Calculated properties

Within DFT (LDA), B2 Bi1 Hf3 (P6_3/mmc) (remark: doubtful) is found to have a density of electronic states g(E) within roughly 0.4 eV on either side of the Fermi level of 0.419 states/eV per atom.
Substitutional Ga on the Ge site (GaGe) in Ag1 Ge1 Mg2 Te4 (I-42m) (1 out of 5) was studied in DFT (LDA), where its density of electronic states g(E) within roughly 0.4 eV on either side of the Fermi level equals 0.249 states/eV per atom.
Within MVS, the neutral La vacancy (VLa) (next to 3 As, 1 Sb and 2 Te) in As2 La4 Sb1 Te1 (P2/m) (32 atoms per supercell) is found to have a density of electronic states g(E) within roughly 0.4 eV on either side of the Fermi level of 0.158 states/eV per atom.
Within hybrid DFT (HSE06), Ge3 Mo1 Si1 W1 (Cm) is found to have a density of electronic states g(E) within roughly 0.4 eV on either side of the Fermi level of 0.109 states/eV per atom.
Within DFT (r2SCAN), substitutional Ag on the Pt site (AgPt) (site 3 of 5) in Cu1 Ni3 Pt12 (P4/mmm) (Ag doping level: 4.17%) is found to have a density of electronic states g(E) within roughly 0.4 eV on either side of the Fermi level of 0.996 states/eV per atom, a spin polarisation of the electronic states near the Fermi level of -24.48 % and a maximum local spin moment of 0.990 Bohr magnetons.
Within DFT (PBEsol), neutral O in an interstitial position (O_i) in Mn1 Ni6 Zn1 (P-6m2) (24 atoms per supercell) is found to have a density of electronic states g(E) within roughly 0.4 eV on either side of the Fermi level of 1.089 states/eV per atom, a spin polarisation of the electronic states near the Fermi level of -9.54 %, a total spin moment per cell of 15.98 Bohr magnetons and a maximum local spin moment of 3.012 Bohr magnetons.
Within hybrid DFT (HSE06), Co2 La1 Zn5 (Immm) is found to have a density of electronic states g(E) within roughly 0.4 eV on either side of the Fermi level of 0.427 states/eV per atom.
Within r2SCAN+SOC, Cd substituting for Ga in La3Ni4Ga2 (C2/m) (1 in 6) is found to have a density of electronic states g(E) within roughly 0.4 eV on either side of the Fermi level of 0.744 states/eV per atom.